DFT results

Calculations on La4Mn3CuSi4B12 (C222) with r2SCAN meta-GGA yield a net magnetization of 0.0 μ_B/atom.
With r2SCAN meta-GGA, we obtain for Ti4PtN3 (R-3m, rhombohedral) a net magnetization of 0.0 μ_B/atom.